Calculated properties

DFT (LDA) run on SnGe₂N₄ in P2₁/m, monoclinic, (100) in-plane biaxial strain of -1.5% finished: theoretical band gap = 1.2 eV
MS2 run on MnVSb₂Br₂ in Pm, monoclinic finished: theoretical band gap = 0.0 eV
vdW-DF run on Ta₂O₅ in Cmmm, orthorhombic finished: theoretical band gap = 2.1 eV [measured: Ta2O5 (phase not stated): band gap 4.0 eV (n-type)]
rSCAN run on NiAs-type CoS in P63/mmc finished: theoretical band gap = 0.0 eV